DFT results

With transition-state theory on optB88-vdW//r²SCAN+rVV10, we obtain for the reaction SiH3(NiPr2) → SiH3* + NiPr2* (SiH3(NiPr2) = (diisopropylamino)silane) on clean W(110) surface (at a gas pressure of 10 Pa, in a 1.13 nm² simulation cell) (remark: r2SCAN+rVV10 missed its lab check on sticking probabilities; the product can fall back, so it assumes a further step that takes 1 s; with estimated vibrations) a log10 of the net rate per site in s⁻¹, ignoring competing reactions (150 °C) of -2.4, a log10 of the net rate per site in s⁻¹, ignoring competing reactions (250 °C) of -1.9, a log10 of the net rate per site in s⁻¹, ignoring competing reactions (350 °C) of -1.6 and a log10 of the net rate per site in s⁻¹, ignoring competing reactions (450 °C) of -1.3.
With DFT (r2SCAN), we obtain for an O atom (bonded to 3 Ga; 3.71 Å from the defect) at an O vacancy (charge 0; the missing O was bonded to 3 Ga; nearest metals Ga at 1.3 Å, Ga at 1.7 Å, Ga at 3.0 Å, Ga at 3.2 Å and Ga at 3.3 Å) in amorphous Ga2O3 (a-Ga2O3) (remark: not checked against measurements; a learned potential made the glass; includes a lasting rearrangement of the glass; with the core hole its sign may differ) an initial-state O 1s binding-energy shift (relative to its element's mean in the defect-free film) of 0.69 eV and an initial-state O 1s binding-energy shift (relative to the same atom without the defect) of 0.43 eV.
With ωB97M-V//ωB97X-D3(BJ), we obtain for the gas-phase dissociation InMe(acac) → In(acac) + CH3 (acac: acetylacetonato) (remark: not checked against measurements) a bond dissociation energy at 0 K of 0.75 eV.
With scalar-relativistic PBE0, we obtain for a single gas-phase pair of neutral Li atoms (lowest electronic state found, classical scattering, repulsive part of the potential, vs. center-of-mass energy) (remark: not checked against measurements) a momentum-transfer cross section (at 100 eV) of 0.605 Å², a momentum-transfer cross section (at 300 eV) of 0.212 Å² and a momentum-transfer cross section (at 1000 eV) of 0.0490 Å².
Calculations on the reaction WOF4(g) + 5 SiH2I2(g) → WSi2(s) + 2 SiF2(g) + SiO(g) + 10 HI(g) with r²SCAN+rVV10//rev-vdW-DF2 (remark: this method missed its lab check, putting depositions too far uphill) yield an electronic reaction energy of 7.80 eV, a reaction free energy with each gas at 1 bar (200 °C) of 2.93 eV, a reaction free energy with each gas at 1 bar (300 °C) of 2.03 eV and a reaction free energy with each gas at 1 bar (400 °C) of 1.13 eV.
With transition-state theory on r²SCAN+rVV10, we obtain for the reaction O-H* + MoCl5 → O-MoCl4* + HCl at a full inhibitor layer of butylphosphonic acid (bound by BuPO3H2 + OH* → PC4H10O3* + H2O; 3.3 per nm²), less one molecule per cell, on amorphous HfO2 with 6.7×10¹⁴ OH/cm² (at a gas pressure of 10 Pa, in a 1.19 nm² simulation cell) (remark: not checked against measurements; a product has no bond to the surface, and might desorb; from a constrained structure, not a true saddle; one patch of a glass that a learned potential made; with estimated vibrations) a log10 of the reverse rate constant in s⁻¹ (400 °C) of 7.3.
With r²SCAN+rVV10, we obtain for an isolated slab with 6 metal-atom layers built from bulk antipolar Pbca Hf0.5Zr0.5O2 in the (001) orientation (2 H2O adsorbed on each side of the slab per 53 Å² cell, Hf and Zr on alternating planes, indexed to a 10.0 × 5.2 × 5.1 Å bulk cell) (remark: not checked against measurements) a spacing between cation layers 1 and 2 (counted from the surface, mean of both faces) of 2.468 Å, a spacing between cation layers 2 and 3 (counted from the surface, mean of both faces) of 2.529 Å and a spacing between cation layers 3 and 4 (counted from the surface, mean of both faces) of 2.524 Å.
Calculations on an As_Al center in sapphire (alumina) (charge -3, spin 1/2, about C1 symmetry, nucleus: As with 2 O at 1.99 to 2.01 Å, part of the defect and with the most spin) with hybrid DFT (HSE06) (remark: this charge is never the stable one; the isotropic part lacks core polarization; in a test radical the isotropic part was over 25% off the all-electron value) yield a principal ⁷⁵As hyperfine value (smallest in size) of -367 MHz, a principal ⁷⁵As hyperfine value (middle in size) of -367 MHz and a principal ⁷⁵As hyperfine value (largest in size) of 369 MHz.
Calculations on a Cu_i-N_O pair in quartz (silica) (P3221) (charge -1, spin 1/2, about C1 symmetry, nucleus: O with 2 Si at 1.60 to 1.74 Å and 1 Cu at 2.36 Å, 2.36 Å from the atom with the most spin) with hybrid DFT (HSE06) (remark: this charge is never the stable one) yield a principal ¹⁷O hyperfine value (smallest in size) of -134 MHz, a principal ¹⁷O hyperfine value (middle in size) of -135 MHz, a principal ¹⁷O hyperfine value (largest in size) of -214 MHz and a core-polarization part of the isotropic ¹⁷O hyperfine coupling of 19.9 MHz.
Calculations on Cl on O's site in amorphous In-Ga-Zn oxide (In:Ga:Zn = 1:1:2) (at an O site originally bonded to Zn at 1.98 Å, In at 2.11 Å, Zn at 2.13 Å, In at 2.21 Å) with DD-PBE0 (remark: a learned potential made the glass; not checked against measurements; one site in one model) yield a reaction energy of filling the O vacancy (negative if favourable) (from ½Cl2, charge 0 when empty and +1 when filled, Fermi level at the conduction band minimum) of -1.31 eV and a reaction energy of filling the O vacancy (negative if favourable) (from ½Cl2, charge +2 when empty and +1 when filled, Fermi level at the conduction band minimum) of -2.89 eV.
Calculations on an H atom (of a hydroxyl; nearest O at 0.967 and 2.27 Å; its O has Zn at 1.96 Å (which has 5 O), In at 2.12 Å (4 O)) at interstitial H (charge -1; as a hydroxyl; nearest metals Zn at 2.4 Å, Ga at 2.5 Å, In at 2.5 Å, In at 2.8 Å and Ga at 3.2 Å) in low-density non-crystalline InGaZnO4 (mass density 5.53 g/cm³) with LAK on r²SCAN geometries (remark: such values missed their lab check, which had only other elements; a learned potential made the glass; metals trap two of the electrons, and in HSE06 such forms are almost never as stable as charge +1; includes a lasting rearrangement of the glass) yield a quadrupole coupling C_Q of ²H of 0.295 MHz and a field-gradient asymmetry η of 0.03.
With r²SCAN-D4//ωB97X-D3(BJ), we obtain for the gas-phase dissociative ionization e⁻ + GeMe2(tBu) → GeMe(tBu)⁺ + CH3 + 2 e⁻ (remark: not checked against measurements) a thermochemical threshold energy at 0 K of 9.34 eV.
Calculations on the reaction Ti(Cp)* → Ti* + (Cp)* on Si-terminated C54-TiSi2(111) with harmonic transition-state theory on r²SCAN+rVV10//rev-vdW-DF2 (remark: the same calculation in rev-vdW-DF2 missed its lab check on barriers) yield a log10 of the forward rate constant in s⁻¹ (200 °C) of -11.6, a log10 of the forward rate constant in s⁻¹ (300 °C) of -7.4 and a log10 of the forward rate constant in s⁻¹ (400 °C) of -4.3.
With r²SCAN+rVV10, we obtain for HfO2:Sr (Pca2₁, 3.12% cation-site substitution, 1.56% of O sites vacant for charge balance) ((111) thin film, in-plane biaxial strain +3%, one Hf31SrO63 quasirandom supercell, homogeneous ferroelectric switching along the Pbcm path in which O²⁻ penetrates the cation planes) (remark: this method missed its lab check; real films switch at far lower fields) an intrinsic coercive field from the path's steepest slope (forward) of 19.3 MV/cm and an intrinsic coercive field from the path's steepest slope (backward) of 17.5 MV/cm.
Calculations on gaseous ZnH(SH)⁻ (doublet, anion of: hydrido(sulfanyl)zinc) with ωB97X-D3(BJ) yield a harmonic wavenumber (mode 1 of 6 in ascending order) of 283 cm-1, a harmonic wavenumber (mode 2 of 6 in ascending order) of 314 cm-1, a harmonic wavenumber (mode 3 of 6 in ascending order) of 393 cm-1, a harmonic wavenumber (mode 4 of 6 in ascending order) of 584 cm-1, a harmonic wavenumber (mode 5 of 6 in ascending order) of 1533 cm-1 and a harmonic wavenumber (mode 6 of 6 in ascending order) of 2760 cm-1.
Calculations on a H_i-C_Si pair in beta-silicon nitride (charge -1, atom: N with 2 Si at 1.62 Å, 1.8 Å from the defect) with HSE06 ΔSCF on r²SCAN geometries (remark: such values missed their lab check) yield a core-level N 1s binding-energy shift (relative to the same site in the perfect crystal) of -3.17 eV and a core-level N 1s binding-energy shift (relative to the mean over N's sites in the perfect crystal) of -3.47 eV.
With PBEsol on r²SCAN+rVV10 geometries, we obtain for rutile TiO2 with 1 Al for Ti and 1 V for Ti in 16 formula units (lowest arrangement found, stress-free, space group Cm, the ideal rutile cell's axes a ≤ b) (remark: not checked against measurements) a mean Born effective charge of Al along a of 3.84 e, a mean Born effective charge of Al along b of 3.84 e, a mean Born effective charge of Al along c of 3.90 e, a mean Born effective charge of O along a of -2.94 e, a mean Born effective charge of O along b of -2.94 e and a mean Born effective charge of O along c of -3.52 e.
Calculations on tetragonal Ni2MgLa2 (P4/mbm) (r2SCAN-relaxed structure) with HSE06 + Boltzmann transport with a constant mean free path (remark: the same calculation in r2SCAN missed its lab check) yield an apparent carrier density from the size of the mean Hall coefficient at 295 K of 6.36 ×10²² cm⁻³ and a Hall mobility at 295 K per nm of mean free path of 0.533 cm²/(V s).
With DD-PBE0 on r²SCAN geometries, we obtain for interstitial Cu in amorphous MgSiO3 (in charge state -1, EF = (E_VBM + E_CBM)/2, averaged over the most favourable site per cell) (remark: not checked against measurements; a learned potential made the glass) a solution energy (against a free Cu atom) of 0.96 eV.
With ωB97M-V//ωB97X-D3(BJ), we obtain for gaseous InH2Et (name: ethyldihydridoindium) (remark: not checked against measurements) a vertical ionization energy of 9.26 eV, an adiabatic ionization energy of 8.20 eV, a vertical electron affinity of 0.06 eV, an adiabatic electron affinity of 0.42 eV and an anion vertical detachment energy of 1.08 eV.
Calculations on a vacancy of As next to a vacancy of In in CuAu-I ordered InGaAs2 (P-4m2) (In and Ga in alternate (001) planes (the real alloy is mostly random), charge 0, atom: As with 2 Ga at 2.44 to 2.46 Å and 1 In at 2.60 Å, 2.2 Å from the defect) with r²SCAN ΔSCF (remark: such values missed their lab check; one k-point can split like atoms by about 0.3 eV) yield a core-level As 3d binding-energy shift (relative to the perfect crystal) of -0.60 eV, an initial-state part of the As 3d shift (relative to the perfect crystal) of -0.60 eV and a final-state (screening) part of the As 3d shift (relative to the perfect crystal) of 0.00 eV.
With r²SCAN+rVV10//rev-vdW-DF2, we obtain for the reaction Ir(acac)* + H* → Ir* + Hacac* on Si-terminated IrSi(011) (axes b < a < c) (Hacac: acetylacetone (enol), acac: acetylacetonate) (remark: the same calculation in rev-vdW-DF2 missed its lab check) an activation barrier from the separately adsorbed reactants of 1.81 eV.
Calculations on the aqueous cleavage of the Hf-O bond of Hf(OH)3-OTi(OH)3 (a cluster model of doped or mixed HfO2) by OH⁻ (extra explicit H2O: 3, etchant: 1 mol/L, reaction type: hydrolysis) with ωB97M-V/C-PCM//B3LYP-D4 (remark: this method missed its lab check; the metal has fewer neighbors than in many solids, so may react far more easily than its film; the metal may hold too few waters; ωB97M-V's barriers on metals are below measured ones; forms with a further bridge, which can be much lower, were left out) yield a Gibbs energy barrier at 25 °C (largest rise from the reactants or any minimum reached first) of 84.1 kJ/mol and a log10 of the Eyring rate per bond in s⁻¹ (25 °C, 1 mol/L of etchant) of -1.9.
With ωB97M-V//ωB97X-D3(BJ), we obtain for the gas-phase dissociation IrCp(CO)(NMe3)⁺ → IrCp(NMe3) + CO⁺ (remark: not checked against measurements) a dissociation energy at 0 K of 11.05 eV.
With PBEsol + Boltzmann transport, we obtain for Au2ScAl (Fm-3m) (remark: the same calculation in r2SCAN missed its lab check; the phonons aren't converged; the lattice has imaginary phonons at 295 K in one or more functionals; the mean free path is too short for Boltzmann transport to be reliable) an electron mean free path at 295 K, as ρλ over the phonon-limited resistivity of 2.59 nm and a current-weighted electron mean free path at 295 K of 2.98 nm.
Calculations on an ordered monolayer of the alkene C14H12 (Si-H* + R-CH=CH2 → Si-CH2CH2R*, R = biphenyl-4-yl) on H-terminated Si(111) (one H per surface Si atom) with r²SCAN+rVV10 on rev-vdW-DF2 geometries (remark: not checked against measurements; a small difference, which magnifies errors) yield a reaction energy per added molecule (on going from 3.13 to 3.91 per nm², negative if favourable) of -2.8 eV and a reaction energy per added molecule (on going from 3.91 to 5.21 per nm², negative if favourable) of -0.8 eV.
Calculations on a Ni_Si center in 4H-silicon carbide (at a hexagonal (h) Si lattice site, total spin moment 3 μB in the -1 charge state and 2 μB in the -2 charge state) with hybrid DFT (HSE06) yield a mass-weighted displacement ΔQ between the charge states (-1/-2) of 0.67 amu^½ Å and a largest displacement of an atom between the charge states (-1/-2) of 0.09 Å.
Calculations on gaseous TaCl5(AsH3) (name: (arsine)pentachlorotantalum) with r²SCAN-D4//ωB97X-D3(BJ) (remark: not checked against measurements) yield a vertical ionization energy of 9.86 eV, a vertical electron affinity of 1.91 eV, an adiabatic electron affinity of 2.24 eV and an anion vertical detachment energy of 2.52 eV.
Calculations on Rh replacing Ru at the I1 fault, (0001) plane, in hexagonal Ru (ruthenium) (P63/mmc) with DFT (r2SCAN) (remark: not checked against measurements; the reference site may not be converged) yield a segregation energy (on the site nearest the fault plane, negative if bound) of -0.119 eV.
Calculations on OH⁻ attack on a Ge(OH)2F-SiH3 cluster representing SiGe with Ge–Si bond rupture in aqueous medium (3 extra explicit H2O, [etchant] = 1 M, associative pathway) with LC-ωPBE-D3(BJ)/SMD//B3LYP-D4 (remark: this method missed its lab check) yield a Gibbs energy of the reactant complex relative to the separated reactants (25 °C) of 4.9 kJ/mol, a Gibbs energy of the first transition state relative to the separated reactants (Ge-O forms and H transfer, 25 °C) of 22.7 kJ/mol, a Gibbs energy of the intermediate relative to the separated reactants (adduct, 25 °C) of -20.7 kJ/mol, a Gibbs energy of the second transition state relative to the separated reactants (Ge-Si breaks and H transfer, 25 °C) of 103.6 kJ/mol and a Gibbs energy of the product complex relative to the separated reactants (25 °C) of -50.7 kJ/mol.
Calculations on oxygen vacancy (V_O) in amorphous indium gallium zinc oxide with In:Ga:Zn = 3:1:2 (168-atom supercell, sample 1, EF at the CBM, referenced to ½O2) with HISS (remark: a learned potential made the glass; not checked against measurements) yield a formation energy at the most stable site (charge 0) of 2.78 eV.
Calculations on m-phase Hf0.5Zr0.5O2 (P21/c) with a titanium content of 6.25% of all cations (εxx = εyy = -3% referred to the polar phase's (001) plane, this phase's own lowest-energy orientation, one SQS realization, Hf15Zr15Ti2O64) with DFT (LDA) (remark: not checked against measurements) yield a mean static permittivity (at fixed strain) of 18.3, a static permittivity normal to the film (at fixed strain, with its long axis along the film's normal and its twofold axis in the film's plane) of 15.4, a mean optical permittivity of 5.34, a lowest principal static permittivity (at fixed strain) of 15.2, a middle principal static permittivity (at fixed strain) of 19.3 and a highest principal static permittivity (at fixed strain) of 20.6.